{"formula": "ordered Zn0.125Cd0.875S", "sg": "Cm", "xc": "PBEsol", "mean bond length at the Zn site for 4-fold coordination [angstrom]": 2.373, "mean bond length at the Cd site for 4-fold coordination [angstrom]": 2.520}
{"formula": "CdMgZn4O6", "sg": "Cm", "xc": "r2SCAN", "mean bond length at the Zn site for 4-fold coordination [angstrom]": 1.991, "mean bond length at the Mg site for 4-fold coordination [angstrom]": 1.966}